Calculated properties

intermetallic Cu2Ni3Sn2 (010) surface (Cm), 9.7 Å film / DFT-HSE06 / work function: 4.4 eV
InGaP2 (indium gallium phosphide) (R-3m), neutral indium vacancy (VIn), 32-atom cell / DFT (LDA) (remark: doubtful: the moment doesn't fit the electron count, so bands are partly filled on this k-mesh) / calculated ε(lowest unoccupied) − ε(highest occupied): 0.000 eV
HgZn4S5 (mercury zinc sulfide) (I-4), neutral mercury vacancy (VHg), 40-atom cell / r2SCAN+D4 (remark: doubtful: the moment doesn't fit the electron count, so bands are partly filled on this k-mesh) / net spin magnetization integrated over the cell: 1.171 μB / largest atomic spin magnetic moment: 0.123 μB
AuCoF6, sheet / HSEsol / calculated largest gap near E_F: 3.520 eV / calculated ε(lowest unoccupied) − ε(highest occupied): 3.520 eV / largest atomic spin magnetic moment: 3.123 μB
TaNb14Mo (P4/mmm), neutral Nb vacancy (site 4 of 5), 32-atom cell / DFT-r2SCAN / average outward relaxation of the first-neighbor shell around the defect: -0.136 Å / greatest distance moved by any host atom: 0.136 Å
Zr2Nb2Ta4SiGe3 (I4mm) / AM05 (remark: doubtful: it includes the strain energy of another functional's geometry) / alloy formation enthalpy from the P4mm parent compounds ZrNbTa2Ge2 and ZrNbTa2Si2: -3.311 meV/atom
In2Al4P3Sb3 (P3m1), cadmium-for-indium substitution (CdIn) (next to 3 P and 1 Sb), 1 in 8 / vdW-DF (remark: doubtful) / net spin magnetization integrated over the cell: 0.000 μB / largest atomic spin magnetic moment: 0.000 μB
rock-salt barium oxide / DFT (LDA) / calculated largest gap near E_F: 1.803 eV / calculated ε(lowest unoccupied) − ε(highest occupied): 1.803 eV [experimental value: band gap = 4.2 eV (single crystal)]
Mo4CoGaSe7S (R3m) / DFT-r2SCAN / volume: 20 Å3/atom
BeAg2SnTe4 (beryllium silver tin telluride) (I-4) / BEEF-vdW / harmonic mean of the directional hole effective masses: 0.173 m₀
FeZrF6 (iron zirconium fluoride) (Fm-3m), neutral fluorine vacancy (VF), 32-atom cell, from the pure elements / r2SCAN+rVV10 (remark: doubtful: the run may have ended in a false, metastable or unconverged electronic or spin state) / E_form: 5.3 eV
MnCr2SnO6 (manganese chromium tin oxide) (R3), iron-for-chromium substitution (FeCr) (site 2 of 2), 1 in 8 / SOGGA (remark: doubtful: the moment doesn't fit the electron count, so bands are partly filled on this k-mesh) / net spin magnetization integrated over the cell: 2.657 μB / largest atomic spin magnetic moment: 4.334 μB
intermetallic Sr3ScIn12 (P4/mmm) / HISS / DOS near E_F (about ±0.4 eV): 0.426 states/eV per atom
L12 FePd3, silver-for-iron substitution (AgFe), 1 in 8 / DFT-PBEsol / DOS near E_F (about ±0.4 eV): 0.933 states/eV per atom / spin polarisation of the electronic states near the Fermi level: -39.60 % / largest atomic spin magnetic moment: 3.310 μB
HfTi2C2N (P3m1) / PET-OMat-S (machine-learned potential) (remark: without LO-TO splitting) / ω_max(Γ): 654 cm^-1
Sr2As (I4/mmm) / PBEsol+D3(BJ) (remark: doubtful: it includes the strain energy of another functional's geometry) / E_form: -0.9 eV/atom
Y2TeS (R3m), phosphorus-for-tellurium substitution (PTe), 1 in 13 / OFR2 (remark: doubtful: it includes the strain energy of another functional's geometry) / energy of substitution: 0.1 eV
Hg2Mo2O7 (mercury molybdenum oxide) (P2/c), niobium-for-molybdenum substitution (NbMo), 1 in 8 / DFT-HSE06 (remark: doubtful: it includes the strain energy of another functional's geometry) / energy of substitution: -0.4 eV
Pb2HfNbO6 (lead hafnium niobium oxide) (Fm-3m) / MACE-MPA-0 (machine-learned potential) / G_Hill: 53.57 GPa / aggregate Young's modulus Y (VRH): 144.8 GPa / c11: 285.7 GPa / c12: 101.4 GPa / c44: 36.65 GPa / highest Gamma-point phonon wavenumber of the calculated cell: 691.7 cm^-1
intermetallic Nb2Al3 (001) surface (C2/m), 14.3 Å film / optB86b-vdW / work function: 3.6 eV
MgHg2S3 (magnesium mercury sulfide) (Imm2), (010) surface, 18.4 Å film / optB86b-vdW / conduction band minimum below the vacuum level: 5.2 eV
Nb3WC4 (R-3m), (11-20) surface, 7.8 Å film / WC / calculated bandgap: 0.0 eV
CdHg2Zn3Te6 (cadmium mercury zinc telluride) (P31m) / MACE-MPA-0 (machine-learned potential) / transverse elastic wave velocity in the polycrystal: 1.616 km s⁻¹ / θ_D^el: 167.6 K
MgZn5B2N6 (I4/mmm) / DFT (LDA) (remark: doubtful: it includes the strain energy of another functional's geometry) / E_form: -0.3 eV/atom
intermetallic Pd3Au12In (P4/mmm), neutral palladium vacancy (VPd) (site 2 of 2), 32-atom cell / r2SCAN+SOC / DOS near E_F (about ±0.4 eV): 0.304 states/eV per atom
InAl7N8 (Cm), neutral Al vacancy (site 3 of 5), 32-atom cell, from the pure elements / DFT-PBEsol (remark: doubtful) / E_form: 9.1 eV
Ga2SSeTe (Cc) / DFT-HSE06 / calculated bandgap: 2.5 eV
tetragonal lead titanate (P4mm), strontium-for-titanium substitution (SrTi), 1 in 8 / SCAN+rVV10 (remark: doubtful: it includes the strain energy of another functional's geometry) / energy of substitution: 6.1 eV
Sc3ZnAl3Si2 (P-62m), (10-10) surface, 5.8 Å film / DFT-PBEsol / calculated bandgap: 0.0 eV
In4N3As (11-20) surface (P3m1), 9.2 Å film / PBEsol+D3(BJ) (remark: doubtful: it includes the strain energy of another functional's geometry) / E_surf: 1.0 J m-2
NiSnSb (R-3m), (0001) surface, 21.1 Å film / rMS-RPBEl / DOS near E_F (about ±0.2 eV): 0.498 states/eV per atom
Sc2Hf2N3 (scandium hafnium nitride) (C2/m), (001) surface, 10.8 Å film / DFT-HSE06 / calculated bandgap: 0.0 eV